PET-OMat-S (machine-learned potential) predicts that Zr2CSi (Pmmn) has a formation energy of -0.7 eV/atom. PBEsol gives defect chalcopyrite HgGa₂S₄ (I4̄, #82) a calculated smallest direct gap of 1.621 eV. As measured, it has a smallest direct gap of 2.84 eV (thiogallate, 300 K, optical).